DFT results

Compound, Case, Theory, Result
intermediate in the aqueous cleavage of the Ge-Ge bond of GeH(OH)2-GeH3 (a cluster model of germanium) by F⁻ with NH4⁺, "3 further explicit waters, etchant at 1 mol/L, its parts already together, direct path with no adduct; at this point: with the bond broken and a new group on the center", B3LYP-D4/C-PCM, Ge–Ge distance to the leaving group 4.213 Å; length of the new Ge-F bond 1.778 Å; angle between the newly bound group and the leaving group at the reaction center 147 deg
"the second transition state in the aqueous cleavage of the Ge-Ge bond of GeH-Ge at a corner of a ten-atom cage cut from germanium and capped with H, as on a (111) face (a cluster model of germanium) by water", "3 further explicit waters, in pure water, direct path with no adduct; at this point: H transfer", B3LYP-D4/C-PCM, Ge–Ge distance to the leaving group 4.229 Å; absolute value of the imaginary frequency 1315 cm^-1
second intermediate in the aqueous cleavage of the Ge-Ge bond of GeH(OH)2-GeH3 (a cluster model of germanium) by NH2O⁻, "3 further explicit waters, etchant at 1 mol/L, associative path; at this point: with the bond broken and a new group on the center", B3LYP-D4/C-PCM, Ge–Ge distance to the leaving group 4.429 Å
second transition state in the aqueous cleavage of the Ge-Ge bond of Ge(OH)3-GeH3 (a cluster model of germanium) by HF2⁻ with NH4⁺, "3 further explicit waters, etchant at 1 mol/L, its parts already together, associative path; at this point: Ge-Ge breaks", B3LYP-D4/C-PCM, Ge–Ge distance to the leaving group 3.605 Å; absolute value of the imaginary frequency 65 cm^-1
"intermediate in the aqueous cleavage of the Ge-Ge bond of GeH-Ge at a corner of a ten-atom cage cut from germanium and capped with H, as on a (111) face (a cluster model of germanium) by HF2⁻", "3 further explicit waters, etchant at 1 mol/L, direct path with no adduct; at this point: with the bond broken and a new group on the center", B3LYP-D4/C-PCM, Ge–Ge distance to the leaving group 3.781 Å; length of the new Ge-F bond 1.873 Å; angle between the newly bound group and the leaving group at the reaction center 171 deg